Simulation summary

* polar o-Hf$_{0.5}$Zr$_{0.5}$O$_2$ with 6.25% of the cations replaced by Sn, zero external stress, single Hf$_{15}$Zr$_{15}$Sn$_2$O$_{64}$ SQS cell, lowest-lying free (unconstrained) switching path found, 32-f.u. cell: HSE06 on r²SCAN+rVV10 geometries (remark: not checked against measurements) ferroelectric switching barrier 68.0 meV per formula unit
* wurtzite-type Al$_{0.75}$Sc$_{0.25}$N doped with zinc on 8.33% of the cation sites and oxygen on 8.33% of the anion sites, zero external stress, single Al$_{32}$Sc$_{12}$Zn$_4$N$_{44}$O$_4$ SQS cell, lowest-lying free (unconstrained) switching path found, 48-f.u. cell: PBEsol (remark: not checked against measurements) ferroelectric switching barrier 76.9 meV per formula unit
* polar orthorhombic (Pca21) Hf$_{0.5}$Zr$_{0.5}$O$_2$ with Mg on 3.12% of the cation sites and compensating vacancies on 1.56% of the O sites, +2% biaxially strained (111) film, disorder represented by a single Zr$_{16}$Hf$_{15}$MgO$_{63}$ SQS, concerted polarization flip along the tetragonal pathway: LDA (remark: not checked against measurements) ferroelectric switching barrier 29.1 meV per formula unit, energy of the switched state referenced to the as-built state, dopants staying on the same sites 4.7 meV per formula unit, P$_{sp}$ (half the switching charge along c) 47.1 μC cm⁻²
* B-doped wurtzite GaN with B on 8.33% of cation sites, ε = -3% (biaxial), (0001) film, Ga$_{44}$B$_4$N$_{48}$ SQS supercell, collective wurtzite-to-wurtzite inversion via the layered-hexagonal geometry: r²SCAN+rVV10 (remark: not checked against measurements) ferroelectric switching barrier 567.5 meV per formula unit, energy of the switched state referenced to the as-built state, dopants staying on the same sites -0.2 meV per formula unit
* polar Pca2₁ phase of HfO$_2$ with 6.25 cat.% La and 3.12 cat.% W, zero external stress, single Hf$_{29}$La$_2$WO$_{64}$ SQS cell, lowest-lying free (unconstrained) switching path found, 32-f.u. cell: LDA (remark: not checked against measurements) ferroelectric switching barrier 36.4 meV per formula unit
* polar orthorhombic (Pca21) HfO2 with Ca on 3.12% of the cation sites and compensating vacancies on 1.56% of the O sites, (111) film at +3% biaxial strain, one quasi-random Hf31CaO63 cell, uniform polarization reversal with the polar and spacer layers swapping roles: r²SCAN+rVV10 (remark: not checked against measurements; another path to the same state is lower) ferroelectric switching barrier 50.3 meV per formula unit
* HfO$_2$ in the polar orthorhombic Pca2_1 phase, (011) film, biaxial strain ε = +3%, uniform switching, spacer layer becoming polar and polar layer becoming spacer: PBEsol (remark: not checked against measurements) ferroelectric switching barrier 53.6 meV per formula unit, P$_{sp}$ (half the switching charge along c) 44.7 μC cm⁻²
* Ga-doped wurtzite Al$_{0.75}$Sc$_{0.25}$N with Ga on 8.33% of cation sites, ε = -2% (biaxial), (0001) film, Al$_{32}$Sc$_{12}$Ga$_4$N$_{48}$ SQS supercell, collective wurtzite-to-wurtzite inversion via the layered-hexagonal geometry: PBEsol (remark: not checked against measurements) ferroelectric switching barrier 420.0 meV per formula unit, energy of the switched state referenced to the as-built state, dopants staying on the same sites 4.6 meV per formula unit
* Gd–Ce co-doped polar o-phase Hf$_{0.5}$Zr$_{0.5}$O$_2$ (Pca2_1) with Gd on 6.25% and Ce on 3.12% of cation sites, compensated by vacancies on 1.56% of O sites, stress-free boundary conditions, one quasirandom Zr$_{15}$Hf$_{14}$Gd$_2$CeO$_{63}$ simulation cell, whole-cell polarization switching that swaps polar and spacer layers: r²SCAN+rVV10 (remark: not checked against measurements) ferroelectric switching barrier 45.0 meV per formula unit, energy of the switched state referenced to the as-built state, dopants staying on the same sites 22.9 meV per formula unit, P$_{sp}$ (half the switching charge along c) 45.9 μC cm⁻²
* polar orthorhombic (Pca21) HfO2 with Al on 6.25% of the cation sites and Nb on 6.25% of the cation sites, stress-free, one quasi-random Hf28Al2Nb2O64 cell, uniform polarization reversal with the polar and spacer layers swapping roles: HSE06 on r²SCAN+rVV10 geometries (remark: not checked against measurements; may be too low, as this method's own top may lie elsewhere) ferroelectric switching barrier 14.7 meV per formula unit
* polar o-ZrO$_2$ with 6.25% of the cations replaced by Sn, zero external stress, single Zr$_{30}$Sn$_2$O$_{64}$ SQS cell, lowest-lying free (unconstrained) switching path found, 32-f.u. cell: LDA (remark: not checked against measurements; the saddle is unconfirmed) ferroelectric switching barrier 33.0 meV per formula unit
* ZrO$_2$:(Y,F) in the polar Pca2₁ phase, 3.12% cation-site Y and 1.56% anion-site F, unstressed, one Zr$_{31}$YO$_{63}$F SQS, uniform polarization inversion, polar → tetragonal → reversed polar: LDA (remark: not checked against measurements) ferroelectric switching barrier 37.6 meV per formula unit, energy of the switched state referenced to the as-built state, dopants staying on the same sites 3.2 meV per formula unit, P$_{sp}$ (half the switching charge along c) 54.3 μC cm⁻²
* calcium- and hafnium-codoped wurtzite AlN, with 12.5% and 12.5% of cation sites occupied, respectively, zero external stress, single Al$_{36}$Ca$_6$Hf$_6$N$_{48}$ SQS cell, lowest-lying free (unconstrained) switching path found, 48-f.u. cell: r2SCAN (remark: not checked against measurements) ferroelectric switching barrier 59.3 meV per formula unit
* polar orthorhombic (Pca21) HfO2 with uncompensated vacancies on 1.56% of the O sites, (001) film at -2% biaxial strain, Hf32O63 cell, uniform polarization reversal with oxygen crossing the cation planes, through Pbcm: PBEsol (remark: not checked against measurements) ferroelectric switching barrier 137.2 meV per formula unit, energy of the switched state referenced to the as-built state, dopants staying on the same sites 0.1 meV per formula unit, P$_{sp}$ (half the switching charge along c) 66.4 μC cm⁻²
* Hf$_{0.5}$Zr$_{0.5}$O$_2$ in the polar orthorhombic Pca2_1 phase, (001) layer under equibiaxial strain of 0%, one Hf$_{16}$Zr$_{16}$O$_{64}$ special quasi-random cell, domain-wall-free switching with interchange of spacer and polar sublayers: r²SCAN+rVV10 (remark: not checked against measurements) ferroelectric switching barrier 64.4 meV per formula unit, P$_{sp}$ (half the switching charge along c) 53.8 μC cm⁻²
* polar orthorhombic (Pca21) HfO2 with Sr on 3.12% of the cation sites and compensating vacancies on 1.56% of the O sites, (111) film at +1% biaxial strain, one quasi-random Hf31SrO63 cell, uniform polarization reversal with oxygen crossing the cation planes, through Pbcm: r2SCAN (remark: not checked against measurements) ferroelectric switching barrier 175.6 meV per formula unit, energy of the switched state referenced to the as-built state, dopants staying on the same sites -0.2 meV per formula unit, P$_{sp}$ (half the switching charge along c) 68.7 μC cm⁻²